First-principles data

| Crystal | Case | Functional | Remark | Result |
|---|---|---|---|---|
| gas-phase reaction Ti(tBu)(NMe2)3 → Ti(NMe2)3 + tBu | - | r2SCAN-D4//PBE0-D3(BJ) | - | bond dissociation enthalpy, ΔH_298 210.3 kJ mol⁻¹ |
| clean (111) surface of rhodium | C atom (in C2H5; bonded to 2 H and C, and to Rh of the surface) of the adsorbed product of the step ZnEt2 → ZnEt* + Et*, adsorption density 1.01 nm⁻² | PBEsol ΔSCF on r2SCAN+rVV10 geometries | not checked against measurements; the product may have lower forms | C 1s binding energy plus adsorbate-free surface work function, minus the 1s binding energy of C bonded to 3 H and C in gaseous diethylzinc -2.07 eV |
| vapor-phase conversion of MoF₆ and AlCl₃ into MoClF₅ and AlCl₂F by exchange of ligands | - | ωB97M-V//ωB97X-D3(BJ) | not checked against measurements | enthalpy change at 298 K from the separated reactants to the singlet activated complex of step 2 of 2 -1.0 kJ mol⁻¹ |
| 1st intermediate of aq. B-O cleavage by H₃PO₄ (B(OH)₂-OB(OH)₂, cluster model for B₂O₃) | 3 further explicit waters, etchant at 1 mol/L, associative path; at this point: adduct | B3LYP-D4/C-PCM | - | length of the B–O bond to the leaving group 1.459 Å |
| slab model of the monoclinic Hf₀.₅Zr₀.₅O₂ (001) surface (P21/c, free-standing, 6 cation layers) | hafnium planes alternating with zirconium planes, each surface having 2 oxygen atom(s) per 27 Å² cell replaced with 2 fluorine atoms apiece | HSE06 on r2SCAN+rVV10 geometries | not checked against measurements; the k-mesh can miss a band edge | VBM depth below the mean vacuum level of the two faces 10.37 eV; depth of the conduction band minimum below the vacuum level, averaged over both faces 4.84 eV; calculated energy gap (counting any surface states) 5.5 eV |
| substoichiometric polar Pca2_1 Hf₀.₇₅Zr₀.₂₅O₂ with uncompensated oxygen vacancies occupying 3.12% of the O sublattice | cell and ions relaxed to zero stress, single Hf₂₄Zr₈O₆₂ SQS cell | r2SCAN+rVV10 | - | mean Bader net atomic charge on hafnium 2.69 e; mean Bader net atomic charge on zirconium 2.49 e; mean Bader net atomic charge on oxygen -1.36 e |
| dissociative electron capture by SnH₂(OH)₂ in the gas phase giving SnH₂(OH) + OH⁻ | - | PBE0-D3(BJ)//ωB97X-D3(BJ) | not checked against measurements | 0 K thermochemical limit for the reaction 2.22 eV |
| SiO2 on Si0.75Ge0.25(110) strained to Si | O atom (bonded to 2 Si at 1.64 Å with an angle of 149°; 2.5 Å from the defect's centre; 2.9 Å into the amorphous SiO2 from the interface) at an O vacancy (charge 0; 0.9 Å into the amorphous SiO2 from the interface) in a stack | r2SCAN ΔSCF on HSE06 geometries | atoms' shifts narrowly missed their lab check; one small model of the interface | EB(O 1s, with defect) − EB(O 1s, same atom without defect) -0.26 eV |
| InGaZnO₄ in a low-density amorphous state at 5.24 g/cm³ | O atom (of a hydroxyl; neighbours Ga at 1.87 Å (which has 4 O), Zn at 2.01 Å (5 O); H at 0.968 Å; 0.97 Å from the defect) at interstitial H (charge -1; as a hydroxyl; nearest metals Ga at 2.4 Å, Zn at 2.5 Å, Ga at 2.6 Å, Zn at 2.6 Å and Zn at 3.0 Å) | HSE06 on r2SCAN geometries | such values missed their lab check; a learned potential made the glass; metals trap two of the electrons, and in HSE06 such forms are almost never as stable as charge +1; includes a lasting rearrangement of the glass | ¹⁷O quadrupole coupling constant (C_Q) -6.78 MHz; η (EFG) 0.68 |
| gas-phase dissociation GaH2(OSiMe3) → GaH(OSiMe3) + H | - | r2SCAN-D4//ωB97X-D3(BJ) | not checked against measurements | bond dissociation energy at 0 K 3.20 eV |
| dication [Ru(NH₃)₂(H₂O)₄]²⁺ in water | octahedral, S = 0 | ωB97M-V/SMD//B3LYP-D4 with no outer waters | - | IAO partial charge of Ru 0.85 e; mean charge on an ammine (NH3) ligand from intrinsic atomic orbital analysis 0.26 e; mean IAO partial charge on the H₂O ligands 0.16 e; maximum hydrogen IAO charge 0.434 e |
| antiparallel bilayer of MoSe2 on WSe2 midway between AbA BaB and AbA CbC stacking | bottom-to-top site notation, anions capitalized, strained to a shared in-plane lattice, under an external field D/ε0 along the layer normal, positive from bottom to top, ions frozen | LDA | not checked against measurements | energy relative to AbA BaB stacking at 2 V/nm 32.74 meV per unit cell |